Simulation summary

compound & symmetry & theory & result \\
\hline
In4NP2As & R3m & PET-MAD-S 1.6 (machine-learned potential) & energy of formation -0.17 eV per atom \\
CdBa$_3$P$_2$O & P4/mmm & DFT-PBE & hole mass (harmonic mean over directions) 0.327 m_e \\